* quartz (SiO₂) (#154), Ge(Si)–N(O) pair, charge +1, spin 1, about C1 symmetry, nucleus: O with 1 Si at 1.63 Å and 1 Ge at 1.71 Å, 2.7 Å from the atom with the most spin: PBEsol on HSE06 geometries ¹⁷O hyperfine coupling (A_xx + A_yy + A_zz)/3 -7.66 MHz, anisotropic ¹⁷O hyperfine coupling constant b (A∥ = a + 2b) -4.10 MHz, ¹⁷O quadrupole coupling constant -6.22 MHz, Voronoi spin population of the atom 0.053 electrons
* monoclinic HfO₂, Y(Hf), charge +1, spin 1, about C1 symmetry, nucleus: O with 3 Hf at 2.04 to 2.16 Å, 2.7 Å from the atom with the most spin: PBEsol on HSE06 geometries (remark: a lower, rearranged state exists) ¹⁷O hyperfine coupling (A_xx + A_yy + A_zz)/3 -4.16 MHz, anisotropic ¹⁷O hyperfine coupling constant b (A∥ = a + 2b) -8.09 MHz, ¹⁷O quadrupole coupling constant -1.52 MHz, Voronoi spin population of the atom 0.107 electrons
* θ-Al₂O₃, V(Al), charge +1, spin 1, on the Al site with 4 O at a mean 1.77 Å, about C1 symmetry, nucleus: O with 1 O at 1.32 Å and 1 Al at 2.07 Å, 6.5 Å from the atom with the most spin: HSE06 (remark: the state is in doubt) ¹⁷O hyperfine coupling (A_xx + A_yy + A_zz)/3 -27.4 MHz, anisotropic ¹⁷O hyperfine coupling constant b (A∥ = a + 2b) -51.1 MHz, ¹⁷O quadrupole coupling constant 16.5 MHz, asymmetry parameter of the electric-field-gradient (EFG) tensor 0.76, Voronoi spin population of the atom 0.588 electrons, l = 0 projected spin population in the atom's PAW sphere 0.011 electrons